Relaxed structures from a DFT study of Hf on Si's site next to a vacancy of N in Si3N4 (P63/m); on the N site with 3 Si at 1.73 to 1.74 Å

They can include metastable forms, forms that only their symmetry keeps from distorting, and reference structures, such as a clean host or a free molecule. Many lattices were held, and may come from another functional. Learned potentials proposed many of the starting structures, and made any amorphous part.

A supercell with the defect (1 Hf, 95 N and 71 Si atoms, charge -3), relaxed in r2SCAN:
167
Lattice="0 -13.173 0 11.4082 -6.5865 0 -3.8027 6.5865 11.6245" pbc="T T T"
N 8.625 -15.344 0.728
Si 5.396 -14.7 0.717
Si 10.03 -14.329 0.729
N 5.22 -12.973 0.719
N 1.373 -11.197 0.686
N 8.968 -11.221 0.729
Si -0.208 -10.486 0.706
Si 7.39 -10.499 0.73
N 0.01 -8.771 0.737
Si 1.606 -8.108 0.728
Si 9.199 -8.111 0.727
N 1.41 -6.386 0.733
N 9.048 -6.385 0.741
Si 3.591 -3.919 0.745
N 1.013 -2.186 0.709
N 3.803 -2.2 0.702
Si 2.417 -1.166 0.68
N 4.829 -8.791 0.756
N 7.615 -8.794 0.771
Si 6.227 -7.759 0.783
N 5.172 -4.609 0.828
N 2.391 -13.394 2.111
Si 2.208 -11.67 2.123
N 10.381 -17.566 2.156
Si 7.815 -15.855 2.176
N 6.236 -15.148 2.168
N 9.996 -13.382 2.183
Si 5.189 -12.027 2.174
Si 9.811 -11.659 2.174
N 3.802 -10.995 2.169
N 6.586 -10.998 2.182
Si 4.017 -9.278 2.195
N 2.437 -8.554 2.186
N 10.038 -8.565 2.181
N 6.201 -6.805 2.242
Si 1.379 -5.437 2.184
Si 8.995 -5.433 2.179
Si 6.012 -5.085 2.239
N -0.006 -4.403 2.159
N 2.774 -4.416 2.197
N 7.606 -4.4 2.209
Si 0.21 -2.686 2.166
N 1.367 -11.193 3.533
N 8.619 -15.346 3.628
Si 5.397 -14.7 3.625
Si 10.023 -14.331 3.634
N 5.242 -12.975 3.613
N 8.979 -11.2 3.621
Si -0.212 -10.498 3.61
Si 7.396 -10.489 3.636
N 0 -8.777 3.63
N 4.822 -8.77 3.65
N 7.617 -8.777 3.646
Si 1.596 -8.11 3.638
Si 9.21 -8.108 3.636
N 1.407 -6.385 3.635
N 9.029 -6.383 3.631
Si 3.59 -3.917 3.645
N 1.027 -2.206 3.602
N 3.812 -2.212 3.583
Si 2.425 -1.174 3.571
Si 6.226 -7.75 3.674
N 5.166 -4.634 3.675
N 2.402 -0.209 4.937
Si 2.202 -11.679 4.986
N -1.087 2.228 5.041
Si 5.214 -12.021 5.076
N 3.812 -10.991 5.057
N 6.589 -10.961 5.073
Si 4.014 -9.277 5.105
N 2.433 -8.547 5.088
N -1.426 -6.785 5.076
N 6.217 -6.787 5.112
Si 1.381 -5.428 5.089
Si 8.975 -5.43 5.08
Si -1.592 -5.055 5.077
Si 5.998 -5.068 5.123
N 0 -4.395 5.058
N 2.781 -4.412 5.093
N 7.59 -4.4 5.099
Si 0.243 -2.672 5.091
Si 7.809 -2.685 5.08
N -1.357 -1.97 5.081
N 6.223 -2.012 5.065
N 1.297 -11.162 6.293
N 8.612 -15.344 6.532
N 5.386 -12.982 6.466
N 8.989 -11.184 6.519
Si -0.214 -10.484 6.485
N -0.021 -8.758 6.532
N 7.618 -8.783 6.547
N 4.817 -8.705 6.534
Si 1.583 -8.108 6.542
Si 9.213 -8.113 6.542
Si -1.399 -7.728 6.532
N 1.404 -6.376 6.539
N 9.031 -6.379 6.535
Si 3.573 -3.853 6.546
N 1.055 -2.198 6.516
N 3.794 -2.16 6.507
Si 5.385 -1.518 6.523
Si 7.369 -10.52 6.571
Si 6.244 -7.739 6.558
N 5.157 -4.613 6.562
Si 2.427 -0.968 6.594
Si 4.943 -12.18 7.99
N 6.583 -11.041 7.984
N 3.905 -10.869 8.002
Si 4.032 -9.221 7.999
N 2.427 -8.526 7.991
N -1.431 -6.773 7.975
N 6.216 -6.781 8.007
Si 1.383 -5.416 7.992
Si 6.007 -5.057 8.006
Si -1.589 -5.039 7.975
N 0.006 -4.377 7.985
N 2.781 -4.395 7.997
N 7.616 -4.394 7.994
Si 7.796 -2.671 7.984
Si 0.268 -2.641 7.991
N -1.35 -1.959 7.993
N 6.211 -2 7.988
Si -2.395 1.159 7.993
Hf 2.188 1.178 7.991
N -0.977 2.167 7.99
Si 7.368 -10.518 9.396
N -0.021 -8.761 9.434
N 7.618 -8.781 9.449
Si 1.584 -8.109 9.44
Si -1.399 -7.731 9.418
N 1.406 -6.377 9.443
N -2.42 -4.596 9.429
Si -2.195 -1.527 9.445
Si 2.427 -0.968 9.385
N -2.797 4.412 9.434
N 4.817 -8.701 9.465
Si 6.244 -7.736 9.457
N 5.156 -4.614 9.451
Si 3.572 -3.853 9.45
N 1.054 -2.198 9.467
N 3.794 -2.16 9.473
Si 5.383 -1.517 9.454
N -2.38 0.207 9.45
N 5.385 0.192 9.513
Si -0.214 2.687 9.495
N 1.299 2.012 9.691
Si 5.215 -12.017 10.901
N 3.814 -10.986 10.94
N 6.585 -10.953 10.894
Si 4.016 -9.272 10.891
N 2.433 -8.548 10.894
N -1.426 -6.788 10.867
N 6.215 -6.785 10.911
Si 1.383 -5.43 10.893
Si -1.591 -5.057 10.867
Si 5.995 -5.065 10.894
N 0.001 -4.398 10.907
N 2.784 -4.411 10.904
N 7.587 -4.401 10.889
Si 0.244 -2.674 10.892
Si 7.807 -2.687 10.887
N -1.357 -1.968 10.906
N 6.221 -2.013 10.91
Si -2.437 1.155 10.905
N -1.086 2.218 10.938
N 2.404 -0.207 11.041
Si 2.204 1.496 10.999
